Calculated properties

Task: estimate the PBEsol result for ordered Al-for-Ga substitution (1 per 8 Ga sites) in gallium(III) arsenide [F-43m] (charge-neutral Ga<sub>7</sub>AlAs<sub>8</sub> cell with F-43m symmetry, under [111] uniaxial tensile stress, remaining stresses zero).
Answer: true tensile stress (at 15% tensile strain) 12.9 GPa, true tensile stress (at 16.2% tensile strain) 13.0 GPa, true tensile stress (at 17.5% tensile strain) 12.9 GPa and true tensile stress (at 20% tensile strain) 11.5 GPa